Computed values

Within r2SCAN, MoCuSi₂ [Immm, orthorhombic] is found to have a V/N of 13.1 A^3/atom.